Calculated properties

hybrid DFT (HSE06) run on ZnInAsTe (Pmn2₁) finished: computed smallest direct gap = 1.24 eV, computed Eg^SOC = 1.03 eV
RPBE run on MgPd₅Te(0 0 1) (P4/mmm) finished: RPBE ΔE_ads(*H) = -0.58 eV, RPBE ΔE_ads(*S) = -1.477 eV, DFT-RPBE ΔΔE_ads(H − S) = 0.90 eV
the study of a defect (r2SCAN, against HSE06's band edges) run on zircon-type scandium phosphate, Hᵢ center finished: ΔHf of the defect at EF = E_VBM + Eg/2 in its most favorable growth limit = 1.64 eV
r2SCAN+DMFT at 300 K with a fixed double counting, paramagnetic run on Co₈Ni₃ (C2/m), double counting: fixed, kelvin: 300 finished: DMFT-calculated electronic gap of the paramagnet = 0.0 eV, maximum persistent local moment μ_loc (one Cartesian component, paramagnetic DMFT) = 0.44 μB, largest instantaneous local magnetic moment along one axis from DMFT = 1.55 μB